First-principles data

PBEsol ΔSCF on r2SCAN+rVV10 geometries predicts that a surface Zr atom (bonded to 6 O; 1.8 Å below the adsorbate-free surface's top heavy atom) beside reacted HfCp(NMe2)3 (turned into C11H24HfN3 (with H from the slab, on O)) on hydroxylated ($\bar{1}$11) surface of monoclinic ZrO$_{2}$ with 4.5 bridging OH groups per nm² (surface coverage 0.75 nm⁻²) (remark: its lab check passed, but had no case like this; its calibration, in a metal, may not carry over; other products may be lower; less sure, as electrons probably drifted into a level that the hole pulls down; less sure for a transition metal in a compound) has a Zr 3d5/2 core ionization energy (relative to the vacuum level of the surface with no adsorbate, calibrated using one experimental peak) of 185.81 eV.